Within PBEsol, a lithium monophosphide(010) slab (P21/c) (9.8 Å slab) is found to have a specific surface energy of 0.80 J/m^2.

a Ga2Ni8Sb(001) slab (C2/m) (10.9 Å slab) was studied in PET-OMat-S (machine-learned potential), where its specific surface energy equals 1.94 J/m^2.

a CuRuYLa(110) slab (F-43m) (12.2 Å slab) was studied in optB86b-vdW (remark: doubtful: it includes the strain energy of another functional's geometry), where its specific surface energy equals 1.18 J/m^2.

Within r2SCAN+rVV10, the (010) surface of Sc3RhCo2Ge3 (Amm2) (22.1 Å film) is found to have a specific surface energy of 2.37 J/m^2.

Within PBEsol, a potassium calcium bromide(11-20) slab (R-3) (7.6 Å slab) is found to have a specific surface energy of 0.19 J/m^2.

The (010) surface of Si2CGe (C2/m) (8.8 Å film) was studied in LDA (remark: doubtful: it includes the strain energy of another functional's geometry), where its specific surface energy equals 1.18 J/m^2.

The (100) surface of Ti8In (I4/mmm) (4.4 Å film) was studied in HSE06 (remark: doubtful: it includes the strain energy of another functional's geometry), where its specific surface energy equals 2.24 J/m^2.

Within r2SCAN+rVV10, the (10-10) surface of Ca6NiAs2 (P-62m) (20.4 Å film) (remark: doubtful: it includes the strain energy of another functional's geometry) is found to have a specific surface energy of 0.59 J/m^2.

Within PET-OMat-S (machine-learned potential), an Al2CrNb3C2(11-20) slab (P3m1) (7.6 Å slab) is found to have a specific surface energy of 2.41 J/m^2.

a Cu4Au2Pt3(001) slab (C2/m) (15.6 Å slab) was studied in PBEsol, where its specific surface energy equals 2.27 J/m^2.

The (10-10) surface of Sr2Ni3 (P-3m1) (3.5 Å film) was studied in PBEsol+SOC (remark: doubtful: it includes the strain energy of another functional's geometry), where its specific surface energy equals 1.18 J/m^2.

Within PBEsol, the (100) surface of Rb2PBr5 (I4mm) (7.7 Å film) is found to have a specific surface energy of 0.09 J/m^2.